Mo(acac)3-based thermal ALD of molybdenum on molybdenum (110) with H$_{2}$O$_{2}$ as the reactant gas, doses: 10 Pa for 2 s then 100 Pa for 10 s, with 5 s purges, acac: acetylacetonate; a mean-field microkinetic model on rev-vdW-DF2 (worse than guessing on published processes) (remark: this model missed its lab check; the precursor already loosens a ligand as it lands; the model has no sink for the precursor's carbon, so any that stays limits growth; saturation is unsure, as dense layers rebuild the surface; no growth of Mo, with solid MoO2 favoured; that may be false, as this functional puts deposition too far uphill); net Mo growth per cycle (100 °C) 0.00 atoms/nm²; net Mo growth per cycle (200 °C) 0.00 atoms/nm²; net Mo growth per cycle (300 °C) 0.00 atoms/nm²